First-principles data

formula, symmetry, system, method, result
SnWS3Se, P3m1, -, vdW-DF, formation energy per atom -0.46 eV/atom
Mg2ZnO3, P-3m1, (0001) in-plane biaxial strain of +2.4%, r2SCAN, a-axis lattice constant 3.063 angstrom; lattice constant c 14.44 angstrom; calculated density 4.584 g/cc; average nearest-neighbor distance ⟨d_NN⟩ 2.132 angstrom; distance from oxygen to the closest atom in its first coordination shell 2.123 angstrom; longest O bond length in the first coordination shell 2.156 angstrom
TlGeI3, Cmcm, -, r2SCAN, hole eff. mass (directional harmonic avg.) 0.442 m0
WSeTe, P-6m2, -, optB88-vdW, formation energy per atom -0.25 eV/atom